| Crystal | Functional | Remark | ΔE_ads relative to the free atom, after incorporation into or rearrangement of the surface [eV] |
|---|---|---|---|
| single Mo adatom on Cu(111) with 0.25 ML W substituted into the top layer | GGA-PBEsol | the same calculation in r2SCAN+rVV10 missed its lab check on metal adatoms; functionals disagree on its spin; the added element's arrangement is assumed; one such structure, met by chance | -6.401 |
| single Ru adatom at a B step (with a triangular microfacet) of Ru(0001), with Ag in every third edge site | GGA-PBEsol | the same calculation in r2SCAN+rVV10 missed its lab check on metal adatoms; functionals disagree on its spin; the added element's arrangement is assumed; one such structure, met by chance | -7.717 |
| single cobalt adatom on the fluorine-terminated (111) surface of silicon (one fluorine atom per top-layer atom) | r2SCAN+rVV10 | this method missed its lab check on metal adatoms; an idealized termination; one such structure, met by chance | -3.330 |
| single Ru adatom on Mo(110) with 0.25 ML Pb substituted into the top layer | r2SCAN+rVV10 | this method missed its lab check on metal adatoms; the added element's arrangement is assumed; one such structure, met by chance | -6.703 |
| single Cu adatom on a (1×1) Cu monolayer on Ta(110) | r2SCAN+rVV10 | this method missed its lab check on metal adatoms; probably depends on the cell's size; the added element's arrangement is assumed; one such structure, met by chance | -4.099 |
| individual gold atom adsorbed on TiN(111) with a full oxygen adlayer continuing the nitrogen sublattice | r2SCAN+rVV10 | this method missed its lab check on metal adatoms; an idealized termination; one such structure, met by chance | -1.914 |
| single Rh adatom at a B-type step on Rh(111) with 50% Zn in the edge row, at every other site | GGA-PBEsol | the same calculation in r2SCAN+rVV10 missed its lab check on metal adatoms; the added element's arrangement is assumed; one such structure, met by chance | -6.480 |
| a single Mo adatom on Co(0001) with a quarter monolayer of C | RPBE | the same calculation in r2SCAN+rVV10 missed its lab check on metal adatoms; the added element's arrangement is assumed; one such structure, met by chance | -6.567 |